DFT results

## Si on Ga's site with added H near the interface of Al2O3 on cation-terminated In0.5Ga0.5As(001), 3.7 Å into the In0.5Ga0.5As from interface 1, the upper cation-terminated (001) face of In0.5Ga0.5As against Al2O3
HSE results
remark: one site in one model; the passivant doesn't stay bonded at the defect; includes a wider rearrangement of the stack; this method missed its lab check
+2/0 CTL relative to the In<sub>0.5</sub>Ga<sub>0.5</sub>As VBM: 0.44 eV